DFT results

Crystal & Space group & Theory & Result \\
\hline
TiCo$_{5}$S$_{6}$ & P-31m, trigonal & PET-OMat-S (machine-learned potential) & shear modulus (Hill average) 35.96 GPa; Young's modulus (Hill average) 97.12 GPa; highest zone-centre vibration of the computed cell 352.9 cm⁻¹; Poisson's ratio (Hill average) 0.351; longitudinal speed of sound in a polycrystal 5.270 km/s; transverse speed of sound in a polycrystal 2.528 km/s \\
Be$_{3}$Hg$_{2}$ZnS$_{6}$ & P3m1, trigonal & DFT-PBEsol & elastic Debye temperature 303.7 K \\